BaPtGe2 (space group No. 166) / DFT-r2SCAN / density: 8.390 g/cc / average nearest-neighbor distance ⟨d_NN⟩: 2.769 Å / unit-cell edge length a: 4.274 Å / lattice constant c: 17.93 Å / mean bond length between the Pt site and its 6 nearest neighbours: 2.589 Å
YLuH2O2S2 (space group No. 6), biaxially strained by +1.2% in the (001) plane / DSH / theoretical VBM–CBM gap: 4.50 eV